Within PBE0-D3(BJ)//ωB97X-D3(BJ), gaseous Co(NH2)2 (name: diamidocobalt) (remark: not checked against measurements) is found to have an ionisation energy (vertical) of 8.10 eV, an adiabatic IP of 7.91 eV, an electron affinity (adiabatic) of 0.83 eV and an anion vertical detachment energy of 1.02 eV. gaseous B(NH2)2 (name: diamidoboron) was studied in B2GP-PLYP-D3(BJ)//ωB97X-D3(BJ) (remark: not checked against measurements), where its ionisation energy (vertical) equals 7.77 eV, its adiabatic IP equals 5.78 eV, its electron affinity (adiabatic) equals -0.02 eV and its anion vertical detachment energy equals 0.17 eV. Within ωB97M-V//ωB97X-D3(BJ), gaseous ZrCp2Cl2 (name: dichlorobis(cyclopentadienyl)zirconium) (remark: not checked against measurements) is found to have an ionisation energy (vertical) of 8.77 eV, an adiabatic IP of 8.46 eV, an E(neutral) − E(anion) with both at the neutral equilibrium geometry of 0.49 eV, an electron affinity (adiabatic) of 0.97 eV and an anion vertical detachment energy of 1.19 eV. Within ωB97M-V//ωB97X-D3(BJ), gaseous SnH3(vinyl) (name: trihydrido(vinyl)tin) (remark: not checked against measurements) is found to have an ionisation energy (vertical) of 10.12 eV and an AIE (cation rearranges) of 7.72 eV. gaseous NiBr (name: nickel monobromide) was studied in PBE0-D3(BJ)//ωB97X-D3(BJ) (remark: not checked against measurements), where its ionisation energy (vertical) equals 8.84 eV. gaseous CrMe2 (name: dimethylchromium) was studied in PBE0-D3(BJ)//ωB97X-D3(BJ) (remark: not checked against measurements), where its ionisation energy (vertical) equals 7.89 eV, its AIE (cation rearranges) equals 6.30 eV, its E(neutral) − E(anion) with both at the neutral equilibrium geometry equals 0.24 eV, its electron affinity (adiabatic) equals 0.89 eV and its anion vertical detachment energy equals 1.58 eV. gaseous FeCpH (name: (cyclopentadienyl)hydridoiron) was studied in B2GP-PLYP-D3(BJ)//ωB97X-D3(BJ) (remark: not checked against measurements), where its ionisation energy (vertical) equals 8.18 eV, its AIE (cation rearranges) equals 7.56 eV, its E(neutral) − E(anion) with both at the neutral equilibrium geometry equals 0.87 eV, its electron affinity (adiabatic) equals 0.89 eV and its anion vertical detachment energy equals 0.87 eV. Within CCSD(T)//ωB97X-D3(BJ), gaseous IrO2(OH)2 (name: dihydroxodioxoiridium) (remark: not checked against measurements; a large triples correction) is found to have an ionisation energy (vertical) of 9.21 eV. Within r²SCAN-D4//ωB97X-D3(BJ), gaseous IF5 (name: iodine pentafluoride) (remark: not checked against measurements) is found to have an ionisation energy (vertical) of 12.67 eV, an adiabatic IP of 12.34 eV, an E(neutral) − E(anion) with both at the neutral equilibrium geometry of 0.51 eV, an electron affinity (adiabatic) of 2.61 eV and an anion vertical detachment energy of 4.10 eV. Within PBE0-D3(BJ)//ωB97X-D3(BJ), gaseous SbH2(NH2) (name: amidodihydridoantimony) (remark: not checked against measurements) is found to have an ionisation energy (vertical) of 9.42 eV and an adiabatic IP of 8.45 eV. gaseous CoI2 (name: cobalt diiodide) was studied in r²SCAN-D4//ωB97X-D3(BJ) (remark: not checked against measurements), where its ionisation energy (vertical) equals 8.84 eV and its electron affinity (adiabatic) equals 2.75 eV. gaseous Mo(acac) (name: (acetylacetonato)molybdenum) was studied in r²SCAN-D4//ωB97X-D3(BJ) (remark: not checked against measurements; a ground state's spin is unsure), where its ionisation energy (vertical) equals 5.81 eV, its adiabatic IP equals 5.36 eV, its E(neutral) − E(anion) with both at the neutral equilibrium geometry equals 0.58 eV, its electron affinity (adiabatic) equals 0.95 eV and its anion vertical detachment energy equals 0.97 eV. gaseous In(CF3)2 (name: bis(trifluoromethyl)indium) was studied in B2GP-PLYP-D3(BJ)//ωB97X-D3(BJ) (remark: not checked against measurements), where its ionisation energy (vertical) equals 8.75 eV, its adiabatic IP equals 7.62 eV, its E(neutral) − E(anion) with both at the neutral equilibrium geometry equals 2.33 eV, its electron affinity (adiabatic) equals 2.97 eV and its anion vertical detachment energy equals 3.49 eV. gaseous Ta(SiMe3)Cl4 (name: tetrachloro(trimethylsilyl)tantalum) was studied in B2GP-PLYP-D3(BJ)//ωB97X-D3(BJ) (remark: not checked against measurements), where its ionisation energy (vertical) equals 8.89 eV, its AIE (cation rearranges) equals 7.33 eV, its E(neutral) − E(anion) with both at the neutral equilibrium geometry equals 1.69 eV, its electron affinity (adiabatic) equals 2.12 eV and its anion vertical detachment energy equals 2.49 eV. gaseous GeMe3(NC4H8) (name: trimethyl(pyrrolidino)germane) was studied in B2GP-PLYP-D3(BJ)//ωB97X-D3(BJ) (remark: not checked against measurements), where its ionisation energy (vertical) equals 7.78 eV and its adiabatic IP equals 6.98 eV. gaseous AlH2(nPr) (name: dihydrido(propyl)aluminium) was studied in CCSD(T)//ωB97X-D3(BJ), where its ionisation energy (vertical) equals 9.84 eV and its adiabatic IP equals 8.80 eV. Within r²SCAN-D4//ωB97X-D3(BJ), gaseous SiI3 (name: triiodosilyl radical) (remark: not checked against measurements) is found to have an ionisation energy (vertical) of 7.99 eV, an E(neutral) − E(anion) with both at the neutral equilibrium geometry of 2.15 eV, an electron affinity (adiabatic) of 3.04 eV and an anion vertical detachment energy of 3.46 eV. gaseous Ta(NtBu)H2 (name: (tert-butylimido)dihydridotantalum) was studied in r²SCAN-D4//ωB97X-D3(BJ) (remark: not checked against measurements), where its ionisation energy (vertical) equals 7.38 eV, its adiabatic IP equals 6.98 eV and its E(neutral) − E(anion) with both at the neutral equilibrium geometry equals 0.65 eV. gaseous Zn(OAc)2 (name: bis(acetato)zinc) was studied in ωB97M-V//ωB97X-D3(BJ) (remark: not checked against measurements), where its ionisation energy (vertical) equals 10.75 eV, its AIE (cation rearranges) equals 9.91 eV, its electron affinity (adiabatic) equals 0.42 eV and its anion vertical detachment energy equals 2.07 eV. Within CCSD(T)//ωB97X-D3(BJ), gaseous GaFI (name: fluoroiodogallium) (remark: not checked against measurements) is found to have an ionisation energy (vertical) of 8.94 eV, an adiabatic IP of 8.07 eV and an electron affinity (adiabatic) of 3.10 eV. gaseous S(OH) (name: hydroxosulfur) was studied in PBE0-D3(BJ)//ωB97X-D3(BJ) (remark: not checked against measurements), where its ionisation energy (vertical) equals 9.58 eV, its adiabatic IP equals 9.37 eV, its E(neutral) − E(anion) with both at the neutral equilibrium geometry equals 1.24 eV, its electron affinity (adiabatic) equals 1.47 eV and its anion vertical detachment energy equals 1.68 eV. Within ωB97M-V//ωB97X-D3(BJ), gaseous RuMe4 (name: tetramethylruthenium) (remark: not checked against measurements) is found to have an ionisation energy (vertical) of 7.57 eV, an adiabatic IP of 7.48 eV, an electron affinity (adiabatic) of 0.43 eV and an anion vertical detachment energy of 1.52 eV. Within CCSD(T)//ωB97X-D3(BJ), gaseous OEt (name: ethoxyl radical) (remark: not checked against measurements; a structure keeps a stray imaginary mode) is found to have an ionisation energy (vertical) of 10.45 eV, an AIE (cation rearranges) of 6.32 eV and an E(neutral) − E(anion) with both at the neutral equilibrium geometry of 1.51 eV. gaseous CoCp(NH3) (name: ammine(cyclopentadienyl)cobalt) was studied in r²SCAN-D4//ωB97X-D3(BJ) (remark: not checked against measurements), where its ionisation energy (vertical) equals 5.82 eV and its adiabatic IP equals 5.83 eV. gaseous AlMe3(NHMe2) (name: (dimethylamine)trimethylaluminium) was studied in ωB97M-V//ωB97X-D3(BJ) (remark: not checked against measurements), where its ionisation energy (vertical) equals 8.88 eV and its adiabatic IP equals 7.87 eV. gaseous MoCl4(PMe3)2 (name: tetrachlorobis(trimethylphosphine)molybdenum) was studied in ωB97M-V//ωB97X-D3(BJ) (remark: not checked against measurements; far from the other functionals), where its ionisation energy (vertical) equals 7.98 eV. Within CCSD(T)//ωB97X-D3(BJ), gaseous MoO2Cl (name: chlorodioxomolybdenum) (remark: not checked against measurements) is found to have an ionisation energy (vertical) of 9.50 eV, an adiabatic IP of 9.29 eV and an E(neutral) − E(anion) with both at the neutral equilibrium geometry of 2.14 eV. Within B2GP-PLYP-D3(BJ)//ωB97X-D3(BJ), gaseous ZrMeCl3 (name: trichloro(methyl)zirconium) (remark: not checked against measurements) is found to have an ionisation energy (vertical) of 10.48 eV, an adiabatic IP of 9.56 eV, an E(neutral) − E(anion) with both at the neutral equilibrium geometry of 0.55 eV, an electron affinity (adiabatic) of 1.14 eV and an anion vertical detachment energy of 1.75 eV. gaseous CuMe2 (name: dimethylcopper) was studied in B2GP-PLYP-D3(BJ)//ωB97X-D3(BJ) (remark: not checked against measurements), where its ionisation energy (vertical) equals 7.89 eV and its AIE (cation rearranges) equals 5.74 eV. Within B2GP-PLYP-D3(BJ)//ωB97X-D3(BJ), gaseous Si(OH)2 (name: dihydroxosilicon) (remark: not checked against measurements) is found to have an ionisation energy (vertical) of 9.63 eV and an adiabatic IP of 8.99 eV. Within ωB97M-V//ωB97X-D3(BJ), gaseous Zr(MeCp)Me(OMe) (name: methoxo(methyl)(methylcyclopentadienyl)zirconium) (remark: not checked against measurements) is found to have an ionisation energy (vertical) of 5.88 eV, an adiabatic IP of 5.76 eV, an E(neutral) − E(anion) with both at the neutral equilibrium geometry of 0.05 eV, an electron affinity (adiabatic) of 0.16 eV and an anion vertical detachment energy of 0.21 eV. Within r²SCAN-D4//ωB97X-D3(BJ), gaseous Cu(OiPr) (name: isopropoxocopper) (remark: not checked against measurements) is found to have an ionisation energy (vertical) of 8.13 eV, an adiabatic IP of 8.04 eV, an E(neutral) − E(anion) with both at the neutral equilibrium geometry of 1.17 eV, an electron affinity (adiabatic) of 1.22 eV and an anion vertical detachment energy of 1.37 eV.